formula  system  method  bond length from B to the ligand's O [Å]  shortest bond length from B to hydroxide [Å]  longest bond length from B to hydroxide [Å]
[B(H3SiO4)(OH)3]- in aqueous media  tetrahedral, singlet, ligand bound by 1 O, protonated at O ×3; ligand, in any protonation state: silicate  B3LYP-D4/C-PCM with no outer waters  1.488  1.467  1.498